wurtzite GaN (P63mc), Al on Ga's site next to Mg on Ga's site, charge 0, spin 1/2, about C1 symmetry, nucleus: Ga with 4 N at 1.91 to 1.96 Å, 1.91 Å from the atom with the most spin, the higher in isotropic coupling's size of 2 such / PBEsol on HSE06 geometries (remark: may not be the lowest state of this charge; not fully relaxed; the cell is far too small for this state; not a gapped ground state in this method; the isotropic part lacks core polarization) / A_iso(⁶⁹Ga): -16.5 MHz / axial hyperfine coupling constant b of ⁶⁹Ga (with A∥ = a + 2b): 0.55 MHz